LAK on r2SCAN geometries gives a Ga atom (bonded to 5 O; 3.55 Å from the defect) at an O vacancy (charge 0; the missing O was bonded to 1 In and 2 Ga; nearest metals Ga at 1.5 Å, Ga at 1.7 Å, In at 2.2 Å, Ga at 3.5 Å and Ga at 3.6 Å) in non-crystalline In-Ga oxide of metal composition In:Ga = 1:5 (remark: such values missed their lab check; a learned potential made the glass) a quadrupole coupling C_Q of ⁷¹Ga of 15.9 MHz.
r2SCAN predicts that a Ga atom (with a share of the trapped electrons; neighbours O at 1.85, 1.87 and 1.96 Å; nearest metal Ga at 2.42 Å; 1.59 Å from the defect) at an O vacancy holding one H (charge -1; as H on metal; the missing O was bonded to 3 Ga; nearest metals Ga at 1.6 Å, Ga at 1.7 Å, Ga at 2.1 Å, Ga at 3.4 Å and Ga at 3.5 Å) in amorphous InGaZnO_x (In/Ga/Zn molar ratio 1/4/1) (remark: such values missed their lab check; a learned potential made the glass; metals trap two of the electrons, and in HSE06 such forms are almost never as stable as charge +1; the sign means little, as η is near 1) has a quadrupole coupling C_Q of ⁷¹Ga of 13.0 MHz and a field-gradient asymmetry η of 0.78.
HSE06 on r2SCAN geometries predicts that a Ga atom (bonded to 5 O; to 4 O without the defect; 3.58 Å from the defect) at an O vacancy (charge 0; the missing O was bonded to 3 Ga; nearest metals Ga at 1.6 Å, Ga at 2.0 Å, Ga at 2.1 Å, In at 3.3 Å and Ga at 3.4 Å) in amorphous In-Ga oxide (In:Ga = 1:2) (remark: such values missed their lab check; a learned potential made the glass; includes a lasting rearrangement of the glass) has a quadrupole coupling C_Q of ⁷¹Ga of -16.1 MHz.
r2SCAN gives a Ga atom (bonded to 5 O; 3.57 Å from the defect) at an O vacancy (charge +2; the missing O was bonded to 3 Ga; nearest metals Ga at 1.8 Å, Ga at 1.9 Å, Ga at 2.6 Å, Ga at 3.2 Å and Ga at 3.3 Å) in non-crystalline Ga-Zn oxide of metal composition Ga:Zn = 5:1 (remark: such values missed their lab check; a learned potential made the glass; includes a lasting rearrangement of the glass) a quadrupole coupling C_Q of ⁷¹Ga of 14.8 MHz and a field-gradient asymmetry η of 0.67.
HSE06 on r2SCAN geometries gives a Ga atom (bonded to 5 O; to 6 O without the defect; 2.09 Å from the defect) at an O vacancy (charge +2; the missing O was bonded to 4 Ga; nearest metals Ga at 2.0 Å, Ga at 2.1 Å, Ga at 2.5 Å, Ga at 2.7 Å and Ga at 3.1 Å) in amorphous form of Ga2O3 (remark: such values missed their lab check; a learned potential made the glass) a quadrupole coupling C_Q of ⁷¹Ga of -19.7 MHz.
LAK on r2SCAN geometries predicts that a Ga atom (bonded to 6 O; to 5 O without the defect; 2.44 Å from the defect) at interstitial H (charge -1; as a hydroxyl; nearest metals Ga at 2.4 Å, Ga at 2.6 Å, Zn at 2.6 Å, Zn at 2.8 Å and Zn at 3.0 Å) in amorphous Ga-Zn oxide (Ga:Zn = 1:2) (remark: such values missed their lab check; a learned potential made the glass; metals trap two of the electrons, and in HSE06 such forms are almost never as stable as charge +1; the sign means little, as η is near 1) has a quadrupole coupling C_Q of ⁷¹Ga of -15.2 MHz.
r2SCAN with semicore states gives a Ga atom (bonded to 5 O at 1.86 to 2.17 Å) in non-crystalline In-Ga oxide of metal composition In:Ga = 1:1 (defect-free, quenched sample 8) (remark: such values missed their lab check; a learned potential made the glass) a quadrupole coupling C_Q of ⁷¹Ga of -16.6 MHz.
r2SCAN with semicore states predicts that a Ga atom (bonded to 4 O at 1.82 to 1.86 Å) (the 2nd highest in coupling of 4 such) in non-crystalline Ga-Zn oxide of metal composition Ga:Zn = 2:1 (defect-free, quenched sample 8) (remark: such values missed their lab check; a learned potential made the glass) has a quadrupole coupling C_Q of ⁷¹Ga of 13.3 MHz.
LAK on r2SCAN geometries gives a Ga atom (bonded to 5 O; 2.54 Å from the defect) at interstitial H (charge +1; as a hydroxyl; nearest metals Zn at 2.5 Å, Ga at 2.5 Å, Zn at 2.5 Å, In at 2.7 Å and In at 2.7 Å) in amorphous InGaZnO_x (In/Ga/Zn molar ratio 2/1/2) (remark: such values missed their lab check; a learned potential made the glass; includes a lasting rearrangement of the glass) a quadrupole coupling C_Q of ⁷¹Ga of -21.0 MHz.
r2SCAN gives a Ga atom (bonded to 4 O; 3.17 Å from the defect) at interstitial H (charge -1; as a hydroxyl; nearest metals Ga at 2.3 Å, In at 2.7 Å, In at 2.8 Å, In at 3.1 Å and Ga at 3.2 Å) in amorphous InGaZnO_x (In/Ga/Zn molar ratio 2/3/1) (remark: such values missed their lab check; a learned potential made the glass; it may ionize in a larger cell; metals trap two of the electrons, and in HSE06 such forms are almost never as stable as charge +1) a quadrupole coupling C_Q of ⁷¹Ga of -24.1 MHz and a field-gradient asymmetry η of 0.29.
LAK on r2SCAN geometries gives a Ga atom (bonded to 4 O at 1.81 to 1.87 Å) in non-crystalline Ga-Zn oxide of metal composition Ga:Zn = 1:1 (defect-free, quenched sample 3) (remark: such values missed their lab check; a learned potential made the glass) a quadrupole coupling C_Q of ⁷¹Ga of 14.3 MHz.
HSE06 on r2SCAN geometries predicts that a Ga atom (bonded to 4 O; 3.74 Å from the defect) at an O vacancy (charge 0; the missing O was bonded to 3 In and 1 Ga; nearest metals In at 1.8 Å, In at 2.0 Å, Ga at 2.1 Å, In at 2.7 Å and Ga at 3.7 Å) in non-crystalline In-Ga oxide of metal composition In:Ga = 3:1 (remark: such values missed their lab check; a learned potential made the glass; it may ionize in a larger cell) has a quadrupole coupling C_Q of ⁷¹Ga of 23.3 MHz.
LAK on r2SCAN geometries predicts that a Ga atom (bonded to 5 O; to 4 O without the defect; 2.36 Å from the defect) at interstitial H (charge -1; as a hydroxyl; nearest metals Ga at 2.4 Å, Ga at 2.5 Å, Zn at 2.5 Å, In at 2.7 Å and In at 2.7 Å) in amorphous In-Ga-Zn oxide (In:Ga:Zn = 3:2:1) (remark: such values missed their lab check; a learned potential made the glass; it may ionize in a larger cell; metals trap two of the electrons, and in HSE06 such forms are almost never as stable as charge +1; the sign means little, as η is near 1) has a quadrupole coupling C_Q of ⁷¹Ga of -29.3 MHz.
r2SCAN predicts that a Ga atom (bonded to 6 O; 3.89 Å from the defect) at interstitial H (charge -1; as H on metal; nearest metals In at 1.9 Å, In at 2.0 Å, In at 2.3 Å, Ga at 3.2 Å and In at 3.3 Å) in non-crystalline In-Ga oxide of metal composition In:Ga = 2:1 (remark: such values missed their lab check; a learned potential made the glass; usually not the lowest form at this charge) has a quadrupole coupling C_Q of ⁷¹Ga of -21.9 MHz and a field-gradient asymmetry η of 0.50.
LAK on r2SCAN geometries predicts that a Ga atom (bonded to 4 O; 3.41 Å from the defect) at interstitial H (charge +1; as a hydroxyl; nearest metals Zn at 2.6 Å, In at 2.6 Å, In at 2.7 Å, Zn at 2.9 Å and Ga at 3.2 Å) in amorphous InGaZnO4 (cooled at 270 K/ps) (remark: such values missed their lab check; a learned potential made the glass; includes a lasting rearrangement of the glass) has a quadrupole coupling C_Q of ⁷¹Ga of 12.0 MHz.
HSE06 on r2SCAN geometries predicts that a Ga atom (bonded to 5 O; 2.35 Å from the defect) at interstitial H (charge +1; as a hydroxyl; nearest metals Ga at 2.3 Å, Ga at 2.4 Å, In at 2.8 Å, Ga at 2.9 Å and In at 3.0 Å) in amorphous InGaZnO_x (In/Ga/Zn molar ratio 1/2/1) (remark: such values missed their lab check; a learned potential made the glass; includes a lasting rearrangement of the glass) has a quadrupole coupling C_Q of ⁷¹Ga of 24.6 MHz.